First-principles data

According to PBEsol on r²SCAN geometries, the Ni_Ti defect in TiSi₂ (Cmcm) (remark: not checked against measurements) has a solution energy of Ni relative to bulk Ni and bulk Ti of 2.48 eV.

At the PBEsol on rescaled r²SCAN geometries level, the V_Ta–O complex in Ta₄N₅ (I4/m) (V_Ta-trapped O, 3 Ta/1 N coordination, host N relaxed away from lattice sites, V_Ta formation counted, referenced to O₂(g) and pure Ta) (remark: not checked against measurements) shows a dissolution energy neglecting zero-point vibrations of 2.76 eV and a heat of solution with the ZPE correction calculated in r2SCAN of 2.80 eV.

At the r²SCAN level, the Ta_Al defect in Ti₂AlN (P6₃/mmc) (remark: not checked against measurements) shows a solution energy of Ta relative to bulk Ta and bulk Al of 1.20 eV.

According to RPBE on r²SCAN geometries, Li on Al's site in Mo3Al (Pm-3n) (remark: not checked against measurements) has a solution energy of Li relative to bulk Li and bulk Al of 1.96 eV.